DFT results

Compound & Method & Remark & Result \\
\hline
Pm-3m CsAu(110) on P63/mmc MoSe2(0001) & r²SCAN+rVV10 with HSE06 band edges & - & VBO (CsAu relative to MoSe2) 1.10 eV; CBO (CsAu relative to MoSe2) 0.77 eV \\
cubic CdTe(110) on top of cubic Cu3TaS4(110) & r²SCAN+rVV10 with HSE06 band edges & - & VBO (CdTe relative to Cu3TaS4) 0.47 eV; CBO (CdTe relative to Cu3TaS4) -1.09 eV \\
cubic BP(110) on top of orthorhombic Sb2S3(100) & r²SCAN+rVV10 with HSE06 band edges & - & VBO (BP relative to Sb2S3) -0.20 eV; CBO (BP relative to Sb2S3) -0.03 eV \\
F-43m AlP(110) on I-42d ZnGeAs2(110), fit 4 & HSE06 & this method missed its lab check & VBO (AlP relative to ZnGeAs2) -1.19 eV; CBO (AlP relative to ZnGeAs2) 0.03 eV \\
monoclinic As2Te3(201) on top of cubic ZnSe(110) & r²SCAN+rVV10 with HSE06 band edges & - & VBO (As2Te3 relative to ZnSe) 0.85 eV; CBO (As2Te3 relative to ZnSe) -0.83 eV \\
R-3 La4Ti3O12(0001) on C2/c Ta2O5(100) & r²SCAN+rVV10 with HSE06 band edges & - & VBO (La4Ti3O12 relative to Ta2O5) 0.37 eV; CBO (La4Ti3O12 relative to Ta2O5) 0.18 eV \\
orthorhombic GeAsSe(001) on top of tetragonal ZnGa2S4(100) & r²SCAN+rVV10 with HSE06 band edges & - & VBO (GeAsSe relative to ZnGa2S4) 1.72 eV; CBO (GeAsSe relative to ZnGa2S4) 0.42 eV \\
orthorhombic LaYO3(110) on top of tetragonal MgSiAs2(100) & r²SCAN+rVV10 with HSE06 band edges & - & VBO (LaYO3 relative to MgSiAs2) -2.60 eV; CBO (LaYO3 relative to MgSiAs2) 2.00 eV \\
chalcopyrite CuBS2(101) on top of rhombohedral Ga2O3(01-12) & r²SCAN+rVV10 with HSE06 band edges & - & VBO (CuBS2 relative to Ga2O3) 2.38 eV; CBO (CuBS2 relative to Ga2O3) 0.48 eV \\
monoclinic HfSe3(001) on top of monoclinic LaTaO4(001) & r²SCAN+rVV10 with HSE06 band edges & - & VBO (HfSe3 relative to LaTaO4) 1.07 eV; CBO (HfSe3 relative to LaTaO4) -3.10 eV \\
tetragonal AgAlSe2(103) on top of tetragonal AgGaS2(103), coincidence cell 2 & r²SCAN+rVV10 & not checked against measurements & VBO (AgAlSe2 relative to AgGaS2) 0.15 eV; CBO (AgAlSe2 relative to AgGaS2) 0.35 eV \\
rhombohedral NaScO2(10-14) on top of hexagonal MnTe(10-10) & r²SCAN+rVV10 with HSE06 band edges & - & VBO (NaScO2 relative to MnTe) -0.75 eV; CBO (NaScO2 relative to MnTe) 3.97 eV \\